We ran HSE on AgNa3Br3I (Pm-3m) (remark: doubtful: the cell and its end members may not have kept one structure) and found that its excess enthalpy over a mechanical mixture of Pm-3m Na4Br3I and Pm-3m Ag4Br3I is 21.20 meV atom⁻¹.